Simulation summary

gold dialuminide (AuAl$_2$) in Fm-3m, No. 225, substrate-free layer, 0.64 nm thick, parallel to the (110) plane, 3 atomic layers by PBEsol on rescaled r2SCAN geometries -> density of states at the Fermi level 0.416 states/(eV atom)
Os in P63/mmc, free-standing 1.08 nm thick (0001) film, 5 atomic layers, with 7.7 Cl atoms/nm² adsorbed in an ordered layer on the top face by PBEsol + non-self-consistent spin-orbit coupling on rescaled r2SCAN geometries -> density of states at the Fermi level (per atom of the conductor) 1.12 states/(eV atom)
osmium monosilicide (OsSi) in Pm-3m, No. 221, substrate-free layer, 0.83 nm thick, parallel to the (110) plane, 4 atomic layers by PBEsol on rescaled r2SCAN geometries -> density of states at the Fermi level 0.408 states/(eV atom)
Cu3Al in Pmmn, free-standing 0.89 nm thick (001) film, with the a axis shorter than b, 8 atomic layers, both faces Al/Cu-terminated and cut 0.77 Å above the next Cu layer by r2SCAN -> density of states at the Fermi level 0.260 states/(eV atom)
Mo$_{45}$Si$_{30}$C$_{25}$ (amorphous), melt-quenched by LDA on PBEsol geometries (remark: some light atoms bonded to each other; a learned potential made the glass) -> density of states at the Fermi level 0.48 states/(eV atom)
Rh in Fm-3m, randomly placed Nb atoms on Rh sites, 12.0 per 100 lattice sites by r2SCAN on PBEsol geometries -> density of states at the Fermi level 1.0 states/(eV atom)
Ta$_{36}$Si$_{24}$C$_{40}$ (amorphous), melt-quenched by LDA on PBEsol geometries (remark: some light atoms bonded to each other; a learned potential made the glass) -> density of states at the Fermi level 0.33 states/(eV atom)
tantalum(III) nitride (TaN) in Fm-3m, No. 225, substrate-free layer, 1.14 nm thick, parallel to the (111) plane, 9 atomic layers, both faces Ta-terminated by PBEsol + non-self-consistent spin-orbit coupling on rescaled r2SCAN geometries -> density of states at the Fermi level 0.427 states/(eV atom)
amorphous Ti60C15N25, melt-quenched by LDA on PBEsol geometries (remark: some light atoms bonded to each other; not fully relaxed; a learned potential made the glass) -> density of states at the Fermi level 0.60 states/(eV atom)
titanium(III) nitride (TiN) in Fm-3m, No. 225, random distribution of B on the N sublattice, 2.9 per 100 lattice sites, or 6% of the N sites by PBEsol -> density of states at the Fermi level 0.39 states/(eV atom)
RuSi in Pm-3m, randomly placed Cl atoms on Si sites, 6.1 per 100 lattice sites, or 12% of the Si sites by r2SCAN on PBEsol geometries -> density of states at the Fermi level 0.29 states/(eV atom)
titanium monoaluminide (TiAl) in P4/mmm, No. 123, unsupported nanowire of diameter 1.71 nm with its axis along [110], made, indices of the four-atom cell, 40 atoms per repeat, as Al20Ti20 by r2SCAN (remark: magnetic here, unlike the bulk, perhaps spuriously) -> density of states at the Fermi level 0.598 states/(eV atom)